Simulation summary

Nb3Si2 [P4/mbm], (100) surface, 16.8 Å film by r²SCAN => density of states within about 0.2 eV of the Fermi level 0.595 states/eV per atom